First-principles data

| Formula | System | Functional | Remark | Lower limit of lg(r_TiN(100)/r_SiO2) at 150 °C | Lower limit of lg(r_TiN(100)/r_SiO2) at 250 °C | Lower limit of lg(r_TiN(100)/r_SiO2) at 350 °C | Upper bound on log10(r_TiN(100)/r_SiO2) at 150 °C | Upper bound on log10(r_TiN(100)/r_SiO2) at 250 °C | Upper bound on log10(r_TiN(100)/r_SiO2) at 350 °C |
|---|---|---|---|---|---|---|---|---|---|
| bare TiN(100) versus amorphous SiO2 with 4.1 OH per nm² | initial uptake of bis(ethylbenzene)molybdenum after the inhibitor trimethoxy(propyl)silane (100 Pa; a layer with a one-molecule gap in each cell wherever it stays), precursor at 10 Pa | transition-state theory on r2SCAN+rVV10 (no better than guessing on published processes) | this method missed its lab check on sticking probabilities; first steps on ideal surfaces, not a film's selectivity; one patch of a glass that a learned potential made; the limits are for a further step that takes 1 s or no time; the slab has a lower form; this approach missed its lab check on selectivity; uptake on SiO2 is rough; uptake on TiN(100) may be too high | -1.8 | 1.5 | 1.3 | -0.4 | 5.4 | 6.7 |